At the r²SCAN level, an O atom (bonded to 2 In, 1 Ga and 1 Zn; 2.56 Å from the defect) at interstitial H (charge +1; as a hydroxyl; nearest metals In at 2.5 Å, In at 2.5 Å, Zn at 2.6 Å, In at 2.7 Å and In at 2.7 Å) in amorphous InGaZnO4 of low density (4.75 g/cm³) (remark: such values missed their lab check; a learned potential made the glass) shows a nuclear quadrupole coupling constant C_Q of ¹⁷O of 3.52 MHz and a quadrupole asymmetry parameter η of 0.10.
At the LAK on r2SCAN geometries level, an O atom (bonded to 2 In and 1 Zn; 3.82 Å from the defect) at interstitial H (charge -1; as H on metal; nearest metals In at 1.9 Å, In at 1.9 Å, In at 2.9 Å, Zn at 3.3 Å and Ga at 3.4 Å) in amorphous indium gallium zinc oxide with an atomic ratio of In:Ga:Zn = 2:1:1 (remark: such values missed their lab check; a learned potential made the glass; usually not the lowest form at this charge; the sign means little, as η is near 1) shows a nuclear quadrupole coupling constant C_Q of ¹⁷O of -4.72 MHz.
According to HSE06 on r2SCAN geometries, an O atom (bonded to 3 In and 1 Zn; 2.64 Å from the defect) at interstitial H (charge -1; as H on metal; nearest metals Zn at 1.7 Å, In at 2.3 Å, In at 2.4 Å, In at 2.5 Å and In at 3.0 Å) in amorphous In-Ga-Zn oxide (In:Ga:Zn = 4:1:1) (remark: such values missed their lab check; a learned potential made the glass; usually not the lowest form at this charge; includes a lasting rearrangement of the glass) has a nuclear quadrupole coupling constant C_Q of ¹⁷O of 3.57 MHz.
At the LAK on r2SCAN geometries level, an O atom (bonded to 4 In at 2.09 to 2.39 Å) in amorphous indium-gallium oxide (3:1 In:Ga) (defect-free, melt-quenched sample 1) (remark: such values missed their lab check; a learned potential made the glass) shows a nuclear quadrupole coupling constant C_Q of ¹⁷O of 2.88 MHz.
At the LAK on r2SCAN geometries level, an O atom (bonded to 1 In and 3 Zn; 3.24 Å from the defect) at interstitial H (charge +1; as a hydroxyl; nearest metals Zn at 2.5 Å, In at 2.7 Å, Ga at 2.8 Å, Ga at 3.0 Å and In at 3.1 Å) in amorphous In-Ga-Zn oxide (In:Ga:Zn = 3:1:2) (remark: such values missed their lab check; a learned potential made the glass; the structure isn't a minimum in HSE06) shows a nuclear quadrupole coupling constant C_Q of ¹⁷O of 1.85 MHz.
According to HSE06 on r2SCAN geometries, an O atom (bonded to 1 In and 2 Ga; 2.85 Å from the defect) at interstitial H (charge +1; as a hydroxyl; nearest metals Ga at 2.3 Å, Zn at 2.4 Å, Ga at 2.7 Å, Zn at 2.9 Å and Ga at 3.6 Å) in amorphous In-Ga-Zn oxide (In:Ga:Zn = 1:1:2) (remark: such values missed their lab check; a learned potential made the glass) has a nuclear quadrupole coupling constant C_Q of ¹⁷O of 6.17 MHz.
At the r²SCAN level, an O atom (bonded to 3 In and 1 Zn; 3.51 Å from the defect) at interstitial H (charge -1; as a hydroxyl; nearest metals Zn at 2.3 Å, In at 2.5 Å, In at 2.6 Å, In at 2.8 Å and In at 2.8 Å) in amorphous indium-zinc oxide (1:1 In:Zn) (remark: such values missed their lab check; a learned potential made the glass; metals trap two of the electrons, and in HSE06 such forms are almost never as stable as charge +1; includes a lasting rearrangement of the glass) shows a nuclear quadrupole coupling constant C_Q of ¹⁷O of 2.01 MHz and a quadrupole asymmetry parameter η of 0.49.
According to HSE06 on r2SCAN geometries, an O atom (bonded to 4 Zn; 3.58 Å from the defect) at interstitial H (charge -1; as a hydroxyl; nearest metals Ga at 2.4 Å, Zn at 2.5 Å, Zn at 2.6 Å, Zn at 2.7 Å and Ga at 2.9 Å) in amorphous indium gallium zinc oxide with an atomic ratio of In:Ga:Zn = 1:3:6 (remark: such values missed their lab check; a learned potential made the glass; metals trap two of the electrons, and in HSE06 such forms are almost never as stable as charge +1; includes a lasting rearrangement of the glass) has a nuclear quadrupole coupling constant C_Q of ¹⁷O of 0.72 MHz.
At the HSE06 on r2SCAN geometries level, an O atom (bonded to 3 In and 1 Ga at 1.87 to 2.33 Å) in amorphous indium-gallium oxide (2:1 In:Ga) (defect-free, melt-quenched sample 1) (remark: such values missed their lab check; a learned potential made the glass) shows a nuclear quadrupole coupling constant C_Q of ¹⁷O of 2.88 MHz.
At the r²SCAN level, an O atom (bonded to 1 In and 3 Zn; 3.13 Å from the defect) at an O vacancy holding one H (charge +1; as H on metal; the missing O was bonded to 1 In, 1 Ga and 2 Zn; nearest metals Ga at 1.9 Å, Zn at 2.0 Å, In at 2.5 Å, Zn at 2.6 Å and Zn at 3.3 Å) in amorphous In-Ga-Zn oxide (In:Ga:Zn = 1:1:4) (remark: such values missed their lab check; a learned potential made the glass; the sign means little, as η is near 1) shows a nuclear quadrupole coupling constant C_Q of ¹⁷O of 3.12 MHz and a quadrupole asymmetry parameter η of 0.94.
According to r²SCAN, an O atom (bonded to 3 Ga; 2.99 Å from the defect) at interstitial H (charge +1; as a hydroxyl; nearest metals Ga at 2.4 Å, Ga at 2.5 Å, Ga at 2.7 Å, Ga at 3.1 Å and Ga at 3.3 Å) in a-Ga<sub>2</sub>O<sub>3</sub> (remark: such values missed their lab check; a learned potential made the glass; includes a lasting rearrangement of the glass) has a nuclear quadrupole coupling constant C_Q of ¹⁷O of 5.95 MHz and a quadrupole asymmetry parameter η of 0.63.
At the HSE06 on r2SCAN geometries level, an O atom (bonded to 3 In and 1 Zn at 2.07 to 2.24 Å) in amorphous In-Zn oxide (In:Zn = 1:3) (defect-free, quenched sample 1) (remark: such values missed their lab check; a learned potential made the glass) shows a nuclear quadrupole coupling constant C_Q of ¹⁷O of 4.56 MHz.
According to r²SCAN, an O atom (bonded to 2 Ga; to 2 Ga and 1 Zn without the defect; 2.91 Å from the defect) at an O vacancy (charge +2; the missing O was bonded to 2 Ga and 2 Zn; nearest metals Ga at 2.5 Å, Zn at 2.6 Å, Zn at 3.0 Å, Ga at 3.1 Å and Zn at 3.1 Å) in amorphous Ga-Zn oxide (Ga:Zn = 1:1) (remark: such values missed their lab check; a learned potential made the glass) has a nuclear quadrupole coupling constant C_Q of ¹⁷O of -5.19 MHz and a quadrupole asymmetry parameter η of 0.66.
At the LAK on r2SCAN geometries level, an O atom (bonded to 1 Ga and 2 Zn at 1.80 to 1.93 Å) in amorphous gallium-zinc oxide (1:2 Ga:Zn) (defect-free, melt-quenched sample 2) (remark: such values missed their lab check; a learned potential made the glass) shows a nuclear quadrupole coupling constant C_Q of ¹⁷O of 3.73 MHz.
At the LAK on r2SCAN geometries level, an O atom (bonded to 2 In and 1 Zn; 2.67 Å from the defect) at an O vacancy (charge +2; the missing O was bonded to 4 In; nearest metals In at 2.3 Å, In at 2.3 Å, In at 2.6 Å, In at 2.6 Å and In at 3.3 Å) in amorphous In-Ga-Zn oxide (In:Ga:Zn = 4:2:3) (remark: such values missed their lab check; a learned potential made the glass) shows a nuclear quadrupole coupling constant C_Q of ¹⁷O of 4.85 MHz.
According to HSE06 on r2SCAN geometries, an O atom (of a hydroxyl; neighbours In at 2.09 Å (which has 6 O), In at 2.15 Å (6 O); H at 1.002 Å; 1.0 Å from the defect) at interstitial H (charge +1; as a hydroxyl; nearest metals In at 2.5 Å, In at 2.5 Å, In at 3.0 Å, In at 3.0 Å and In at 3.0 Å) in amorphous indium gallium zinc oxide with an atomic ratio of In:Ga:Zn = 5:1:3 (remark: such values missed their lab check; a learned potential made the glass) has a nuclear quadrupole coupling constant C_Q of ¹⁷O of 5.54 MHz and a quadrupole asymmetry parameter η of 0.55.
At the HSE06 on r2SCAN geometries level, an O atom (neighbours In at 2.04 Å (which has 5 O), In at 2.07 Å (5 O), In at 2.16 Å (5 O); 2.89 Å from the defect) at an O vacancy (charge 0; the missing O was bonded to 4 In; nearest metals In at 1.6 Å, In at 2.1 Å, In at 2.1 Å and In at 2.7 Å) in a-In<sub>2</sub>O<sub>3</sub> (remark: such values missed their lab check; a learned potential made the glass; it may ionize in a larger cell) shows a nuclear quadrupole coupling constant C_Q of ¹⁷O of 4.50 MHz and a quadrupole asymmetry parameter η of 0.16.
According to LAK on r2SCAN geometries, an O atom (of a hydroxyl; neighbours Ga at 1.89 Å (which has 5 O), Ga at 1.94 Å (3 O); H at 0.970 Å; 0.97 Å from the defect) at interstitial H (charge -1; as a hydroxyl; nearest metals Ga at 2.4 Å, Ga at 2.4 Å, Zn at 2.9 Å, Ga at 2.9 Å and Ga at 3.3 Å) in amorphous gallium-zinc oxide (5:1 Ga:Zn) (remark: such values missed their lab check; a learned potential made the glass; metals trap two of the electrons, and in HSE06 such forms are almost never as stable as charge +1) has a nuclear quadrupole coupling constant C_Q of ¹⁷O of 7.75 MHz and a quadrupole asymmetry parameter η of 0.86.
At the r2SCAN with semicore states level, an O atom (bonded to 4 Zn at 1.89 to 2.03 Å) (the higher in coupling of 2 such) in amorphous indium gallium zinc oxide with an atomic ratio of In:Ga:Zn = 5:1:6 (defect-free, melt-quenched sample 2) (remark: such values missed their lab check; a learned potential made the glass) shows a nuclear quadrupole coupling constant C_Q of ¹⁷O of 2.12 MHz.
According to HSE06 on r2SCAN geometries, an O atom (bonded to 3 In and 1 Zn at 2.01 to 2.34 Å) in amorphous indium-zinc oxide (5:1 In:Zn) (defect-free, melt-quenched sample 2) (remark: such values missed their lab check; a learned potential made the glass) has a nuclear quadrupole coupling constant C_Q of ¹⁷O of 2.08 MHz.
At the LAK on r2SCAN geometries level, an O atom (bonded to 2 In and 1 Ga at 2.00 to 2.12 Å) in amorphous In-Ga-Zn oxide (In:Ga:Zn = 2:2:1) (defect-free, quenched sample 6) (remark: such values missed their lab check; a learned potential made the glass) shows a nuclear quadrupole coupling constant C_Q of ¹⁷O of 3.16 MHz.
According to r2SCAN with semicore states, an O atom (bonded to 3 In at 2.09 to 2.13 Å) in amorphous indium gallium zinc oxide with an atomic ratio of In:Ga:Zn = 3:2:1 (defect-free, melt-quenched sample 1) (remark: such values missed their lab check; a learned potential made the glass) has a nuclear quadrupole coupling constant C_Q of ¹⁷O of 4.64 MHz.
According to HSE06 on r2SCAN geometries, an O atom (bonded to 2 In, 1 Ga and 1 Zn; to 2 In and 1 Ga without the defect; 2.44 Å from the defect) at an O vacancy holding one H (charge -1; as H on metal; the missing O was bonded to 1 In and 2 Ga; nearest metals In at 1.6 Å, Ga at 1.7 Å, Ga at 2.0 Å, Zn at 3.4 Å and In at 3.8 Å) in amorphous indium gallium zinc oxide with an atomic ratio of In:Ga:Zn = 1:2:1 (remark: such values missed their lab check; a learned potential made the glass; metals trap two of the electrons, and in HSE06 such forms are almost never as stable as charge +1) has a nuclear quadrupole coupling constant C_Q of ¹⁷O of 4.37 MHz.
At the LAK on r2SCAN geometries level, an O atom (bonded to 3 In and 1 Ga; 3.07 Å from the defect) at interstitial H (charge -1; as a hydroxyl; nearest metals Zn at 2.5 Å, In at 2.6 Å, Ga at 2.6 Å, Zn at 2.6 Å and Zn at 2.7 Å) in amorphous In-Ga-Zn oxide (In:Ga:Zn = 2:1:2) (remark: such values missed their lab check; a learned potential made the glass; it may ionize in a larger cell; metals trap two of the electrons, and in HSE06 such forms are almost never as stable as charge +1) shows a nuclear quadrupole coupling constant C_Q of ¹⁷O of -4.43 MHz.
At the r²SCAN level, an O atom (bonded to 1 Ga and 3 Zn; 3.34 Å from the defect) at an O vacancy (charge 0; the missing O was bonded to 1 In, 1 Ga and 1 Zn; nearest metals Zn at 1.5 Å, Ga at 1.6 Å, In at 2.5 Å, Ga at 3.1 Å and Ga at 3.1 Å) in amorphous indium gallium zinc oxide with an atomic ratio of In:Ga:Zn = 1:3:2 (remark: such values missed their lab check; a learned potential made the glass) shows a nuclear quadrupole coupling constant C_Q of ¹⁷O of -2.80 MHz and a quadrupole asymmetry parameter η of 0.59.